Simulation summary

- adsorbate-free Ni (111) facet, surface Ni atom (bonded to H and 9 Ni, and to Si of the adsorbate; 0.1 Å above the adsorbate-free surface's top heavy atom; one of 3 alike) beside the adsorbed product of the step SiH4 → SiH3* + H*, coverage 1.20 per nm²: r2SCAN ΔSCF on r2SCAN+rVV10 geometries (remark: its lab check passed, but had no case like this; the product may have lower forms; about the mean of a spin-split line) E$_{B}$(Ni 2p3/2) − E$_{B}$(substrate Ni 2p3/2) 0.43 eV, Ni 2p3/2 CLS in the initial-state approximation, relative to the substrate peak 0.03 eV, final-state contribution to the Ni 2p3/2 core-level shift relative to the substrate peak 0.40 eV
- NiSi(010) (clean surface, Pnma indexing, b = shortest axis), surface Ni atom (bonded to 5 Si, and to Sn of the adsorbate; level with the adsorbate-free surface's top heavy atom) beside intact adsorbed Sn(NMe2)4, coverage 0.44 per nm²: RPBE ΔSCF on r2SCAN+rVV10 geometries (remark: its lab check passed, but had no case like this; the thin slab distorts; the surface is metastable, as it has a lower form; at best metastable, as a reacted form is lower) E$_{B}$(Ni 2p3/2) − E$_{B}$(substrate Ni 2p3/2) -0.81 eV